{"compound": "aluminum phosphide (110)/potassium interface", "method": "r2SCAN", "interface energy [J/m^2]": 0.380}
{"compound": "indium arsenide/aluminum arsenide heterojunction on a (110) In0.75Al0.25As0.4375P0.5625 substrate", "method": "HSE06 + spin-orbit coupling", "barrier height for electrons going from InAs to AlAs [eV]": 0.838, "barrier height for holes going from InAs to AlAs [eV]": 0.610, "calculated band gap of InAs [eV]": 0.372, "calculated band gap of AlAs [eV]": 1.82}
{"compound": "Zr2Nb2C3", "space_group": "C2/m", "method": "r2SCAN", "magnetic moment per atom [μB/atom]": 0.00}
{"compound": "R-3c GaF3(11-20) on P42/mnm MgF2(101)", "method": "r2SCAN+rVV10", "work of separation [J/m^2]": 1.65, "shortest interatomic distance across the interface [angstrom]": 1.94, "interface dipole Δ [eV]": 1.97}
{"compound": "zinc sulfide (001)/calcium interface", "method": "r2SCAN", "interface energy [J/m^2]": -5.17}
{"compound": "P213 RhSi(100) on P213 PtAl(100)", "method": "r2SCAN+rVV10", "work of separation [J/m^2]": 3.69, "shortest interatomic distance across the interface [angstrom]": 2.45, "work function difference (RhSi minus PtAl) [eV]": 0.0864}
{"compound": "vertical MoxW1−xS2 (x = 0.25)/WTeS heterostructure of monolayers", "method": "HSE06 with r2SCAN's spin-orbit shift", "calculated band gap of WTeS [eV]": 1.65, "calculated band gap of Mo0.25W0.75S2 [eV]": 2.05}
{"compound": "C2/m niobium diarsenide (001) covered by I4/mmm tungsten disilicide (001), fit 2", "method": "r2SCAN+rVV10", "shortest interatomic distance across the interface [angstrom]": 2.45, "work function difference (WSi2 minus NbAs2) [eV]": 0.613}
{"compound": "Cmcm Ca3VN3(001) covered by Pmmn copper monotelluride (001)", "method": "r2SCAN+rVV10", "remark": "this method failed a lab check: work of separation", "work of separation [J/m^2]": 0.984}
{"compound": "Fm-3m copper(111) contact on I-42d copper gallium sulfide (101)", "method": "r2SCAN+rVV10 with HSE06 band edges", "remark": "this method failed a lab check: a barrier's change between two metals on one substrate", "Schottky barrier to the conduction band [eV]": 1.19, "Schottky barrier to the valence band [eV]": 0.995, "expt.": "Cu on CuGaS2: Schottky barrier for holes 0.9 eV (C/V)"}
{"compound": "P4/mmm TiAlN2(001) [rock salt (100)] covered by P6/mmm yttrium disilicide (11-20)", "method": "r2SCAN+rVV10", "work of separation [J/m^2]": 1.64, "shortest interatomic distance across the interface [angstrom]": 1.94, "work function difference (YSi2 minus TiAlN2) [eV]": 2.14}
{"compound": "Fm-3m Pd(111) on Ima2 Ca2Ga2O5(010)", "method": "r2SCAN+rVV10", "shortest interatomic distance across the interface [angstrom]": 1.96, "interface dipole Δ [eV]": 0.462}